First-principles data

* ScAu$_{3}$ (space group P6$_{3}$/mmc), neutral Au on the Sc site ($\mathrm{Au_{Sc}}$), Au-rich case, periodic cell with 24 atoms: DFT-r2SCAN formation energy 0.07 eV
* Bi3SbTe6 (space group Cm), neutral Bi-on-Te antisite (site 4 of 6), 30-atom cell, from the pure elements: optB86b-vdW (remark: doubtful: it includes the strain energy of another functional's geometry) formation energy 0.74 eV